DFT results

crystal; space group; system; theory; remark; result
Bi2Sr3Se6; R-3m; neutral vacant Se site (Va_Se) (next to 6 Sr), supercell size: 33 atoms; rVV10; doubtful; "net spin magnetic moment per cell 0.250 Bohr magnetons; largest single-site spin moment (m_max) 0.010 Bohr magnetons"
Bi10Te3; R-3m; neutral Bi-on-Te antisite (Bi_Te) (6-fold site), Bi-rich limit, 52-atom supercell; r2SCAN; doubtful: it includes the strain energy of another functional's geometry; formation enthalpy 0.34 eV
4M-YSeF; -; P-on-Se substitution (P_Se) (site 1 of 4), dopant: P, 6.25%; GAM; -; "net spin magnetic moment per cell 1.001 Bohr magnetons; largest single-site spin moment (m_max) 0.325 Bohr magnetons"
Ni2PdCo(110) surface; P4/mmm; 7.3 Å thin film; HSE12s; doubtful: the cells may be in different spin or electronic states, so their differences needn't come from the stated change; "D(E) averaged from about 0.2 eV below to about 0.2 eV above EF 0.220 states/eV per atom; spin polarization P close to the Fermi level 3.82 %; largest single-site spin moment (m_max) 2.441 Bohr magnetons"
Al3Zn3Hf; R-3m; -; HSE06; -; calculated band gap Eg 0.00 eV
ZnHfN2; P3m1; (11-20) surface, 4.8 Å film; r2SCAN; -; specific surface energy 1.84 J/m2
TlHgKTe; F-43m; Bi-on-Te substitution (Bi_Te), site fraction 1/8; r2SCAN; -; ΔE_sub 1.93 eV
InB4N4P; R3m; neutral vacant B site (Va_B) (site 1 of 4), 40-atom simulation cell, with respect to the elemental phases; r2SCAN; -; formation enthalpy 1.61 eV